When wurtzite GaN with Yb on 33.3% of the cation sites (stress-free, one quasi-random Ga32Yb16N48 cell) is calculated with LDA (remark: not checked against measurements), the lattice constant a is 3.340 Å and the lattice constant c is 5.219 Å.